{"formula": "Hf in place of Al at the 180° domain wall on (21-30) in wurtzite AlN", "case": "an IDB* with a kink every 2½ cells, whose step moves those kinks, at -2% biaxial strain across the polar axis, charge +1, one defect per 81 Å² of wall", "xc": "r2SCAN+rVV10", "shortest bond of Hf (at its best place at the wall) [Å]": 1.98, "Bader charge of Hf (at its best place at the wall) [e]": 2.33, "shortest bond of Hf (in its preferred domain) [Å]": 2.00, "Bader charge of Hf (in its preferred domain) [e]": 2.32}
{"formula": "Hf in place of Ti at the 180° domain wall on (100) in tetragonal BaTiO3", "case": "with a and b clamped to SrTiO3, charge 0, defect at (0.5, 0.5, 0.5) of the non-polar parent's cell, one defect per 65 Å² of wall", "xc": "r2SCAN+rVV10", "shortest bond of Hf (at its best place at the wall) [Å]": 2.03, "Bader charge of Hf (at its best place at the wall) [e]": 2.64, "shortest bond of Hf (in its preferred domain) [Å]": 2.03, "Bader charge of Hf (in its preferred domain) [e]": 2.64}